First-principles data

Calculations on Sn₃Zr₅N (P6₃/mcm) with r2SCAN yield a total magnetic moment per atom of 0.00 μ_B/atom. With r2SCAN, we obtain for Hg₃Pd₂Ba₃ (Cmcm) a total magnetic moment per atom of 0.00 μ_B/atom. Calculations on Y2GeCl2 (R-3m) with r2SCAN+D4 yield a total magnetic moment per atom of 0.00 μ_B/atom. With r2SCAN+rVV10, we obtain for ThSi2-type YSi2 (I41/amd) a total magnetic moment per atom of 0.00 μ_B/atom.